First-principles data

* amorphous InGaZnO4 of low density (5.53 g/cm³), O atom (bonded to 1 Ga and 3 Zn at 1.86 to 2.08 Å), defect-free, quenched sample 5: HSE06 on r2SCAN geometries (remark: such values missed their lab check; a learned potential made the glass; the sign means little, as η is near 1) ¹⁷O quadrupole coupling constant (C_Q) 2.59 MHz